Computed values

- Hf2Ga (I4/mcm, #140): OFR2 density of states within about 0.2 eV of the Fermi level 0.912 states/eV per atom
- InGa4Al3P8 (R3m, #160): PET-OMat-S (machine-learned potential) volume 21.5 Å³ per atom
- MgCdS2 (P3m1, #156): DFT-HSE06 calculated smallest direct gap 2.866 eV
- HfZrSbN (P-6m2): DFT-PBEsol density of states within about 0.2 eV of the Fermi level 0.460 states/eV per atom, shear modulus (Hill average) 65.00 GPa, Young's modulus (Hill average) 171.9 GPa, elastic constant C11 203.6 GPa, elastic constant C12 128.5 GPa, elastic constant C13 133.3 GPa